DFT results

| Crystal | Space group | Functional | Electron effective mass [electron masses] |
|---|---|---|---|
| trigonal S | No. 152 | r²SCAN+rVV10 | 1.50 |
| tetragonal Rb7O2Br3 | No. 139 | r²SCAN+rVV10 | 0.40 |